## Ni at the coincidence interface of Ru(0001) with N-terminated TiN(111), one solute atom per 1.01 nm², matched at 16:13 surface cells, rotated by 13.9°, TiN strained by 0.3% and 0.3%
r2SCAN results
remark: not checked against measurements; an idealized interface, with no sites tried inside the TiN
free-surface segregation energy from a substitutional site in bulk Ru (negative if bound) (solute on the TiN fracture surface): -0.52 eV

## aqueous [As(C₂O₄)(OH)₄]⁻ + C₂H₂O₄ ⇌ [As(C₂O₄)₂(OH)₂]⁻ + 2 H₂O, ligand, in any protonation state: oxalate
ωB97M-V/SMD//B3LYP-D4 with 12 explicit outer waters plus a DLPNO-CCSD(T) correction found without them results
remark: not checked against measurements, and ωB97M-V/SMD's mean absolute error on binding constants is 2.5 log units
log10 of the equilibrium constant at 25 °C: 0.5

## Mo-doped Zn₂SnO₄ (P₄₁₂₂), 6.25% Mo_Zn, 1.5×10²¹ cm⁻³, periodic array of neutral dopants, site beside 6 O, at the undoped r2SCAN lattice, no spin-orbit coupling
r2SCAN results
remark: the same calculation in HSE06 missed its lab check
calculated change in the band gap on doping (between the host-like band edges): 0.091 eV

## m-Hf₀.₅Zr₀.₅O₂ (001) slab in vacuum (P21/c, 6 cation layers), Hf and Zr in alternate planes, 2×1 cell, bare, doped with 2 Lu for Hf and 1 O vacancy per 53 Å² cell, dopants in the second cation layer at the face with the lower vacuum level before doping
r²SCAN+rVV10 results
remark: this method missed its lab check
segregation energy from the film's middle (negative if favorable): -0.057 eV per Lu